At the HISS level, a complex of an interstitial hydrogen atom and an arsenic substitutional on silicon in 4H-silicon carbide (space group P63mc, hexagonal) (on the quasi-cubic site of Si, net spin 1 μB at charge +1 and 0 μB at charge 0, in a metastable form at charge 0) (remark: one charge is never the lowest (negative U); such values missed their lab check) shows a vertical emission energy for radiative electron capture at charge state +1 of 1.41 eV, a vertical optical ionization energy, electron to the conduction band, initial charge state 0 of 2.72 eV, a photon energy of vertical emission on hole capture at charge 0, if radiative of 0.96 eV and an E_abs for hole photoemission to the valence band from q = +1 (vertical) of 2.27 eV. At the HISS level, a nitrogen substitutional on oxygen in monoclinic zirconia (space group P21/c, monoclinic) (on the O site with 3 Zr neighbours at a mean 2.09 Å, net spin 0 μB at charge +3 and 1 μB at charge +2, in a metastable form at charge +3) (remark: one charge is never the lowest (negative U); a lower electronic state was found; such values missed their lab check) shows a vertical emission energy for radiative electron capture at charge state +3 of 3.54 eV. According to DD-r2SCAN, a complex of a vacant oxygen site and a vacant hafnium site in baddeleyite-type hafnium oxide (on the O site with 3 Hf neighbours at a mean 2.08 Å, net spin 2 μB at charge +2 and 1 μB at charge +1) (remark: such values missed their lab check) has a vertical emission energy for radiative electron capture at charge state +2 of 3.94 eV. At the HISS level, a nitrogen substitutional on oxygen in theta-alumina (on the O site with 3 Al neighbours at a mean 1.79 Å, net spin 1 μB at charge 0 and 0 μB at charge -1, in a metastable form at charge -1) (remark: such values missed their lab check) shows a vertical emission energy for radiative electron capture at charge state 0 of 2.39 eV, a vertical optical ionization energy, electron to the conduction band, initial charge state -1 of 5.19 eV, a photon energy of vertical emission on hole capture at charge -1, if radiative of 2.65 eV and an E_abs for hole photoemission to the valence band from q = 0 (vertical) of 5.45 eV. According to r2SCAN, a complex of a vacant gallium site and a silicon substitutional on arsenic in cubic gallium arsenide (net spin 1 μB at charge -1 and 0 μB at charge -2) (remark: one charge is never the lowest (negative U); depends on the cell's size; such energies were too low in their lab check) has a vertical emission energy for radiative electron capture at charge state -1 of 0.56 eV, a vertical optical ionization energy, electron to the conduction band, initial charge state -2 of 0.69 eV, a photon energy of vertical emission on hole capture at charge -2, if radiative of 0.26 eV and an E_abs for hole photoemission to the valence band from q = -1 (vertical) of 0.40 eV. According to DD-r2SCAN, Ru on Ti's site in rutile TiO2 (space group P42/mnm) (net spin 3 μB at charge +1 and 2 μB at charge 0, in a metastable form at charge +1) (remark: depends on the cell's size; the host also self-traps holes; such values missed their lab check) has a photon energy of vertical emission on hole capture at charge 0, if radiative of 0.88 eV and an E_abs for hole photoemission to the valence band from q = +1 (vertical) of 2.55 eV. At the HSE06 level, W on Hf's site next to interstitial H in HfZrO4 (space group Pc) (net spin 0 μB at charge +3 and 1 μB at charge +2) (remark: the pair isn't bound at some charges; such energies were too low in their lab check) shows a vertical emission energy for radiative electron capture at charge state +3 of 1.72 eV and a vertical optical ionization energy, electron to the conduction band, initial charge state +2 of 3.69 eV. According to r2SCAN, a complex of a germanium substitutional on silicon and a carbon substitutional on silicon in beta-silicon nitride (net spin 1 μB at charge +1 and 0 μB at charge 0, in a metastable form at charge 0) (remark: such energies were too low in their lab check) has a vertical emission energy for radiative electron capture at charge state +1 of 3.48 eV and an E_abs for hole photoemission to the valence band from q = +1 (vertical) of 1.51 eV.